Cl-terminated Si(110), neutral N atom on Si's site, 1.25 nm² cell by HSE06-D3(BJ)//r2SCAN+rVV10 (remark: r2SCAN+rVV10 missed its lab check; includes a rearrangement of the surface; includes the strain of a crowded layer; its electronic state is in doubt) => E_seg (layer 6 → layer 2), negative if favorable -0.71 eV
AlN(0001) under H coverage, neutral P atom on N's site, H on three top atoms in four, 1.00 nm² cell by rev-vdW-DF2//r2SCAN+rVV10 (remark: r2SCAN+rVV10 missed its lab check; includes a rearrangement of the surface) => segregation energy from the sixth atomic layer to the second atomic layer (negative if favourable) -1.99 eV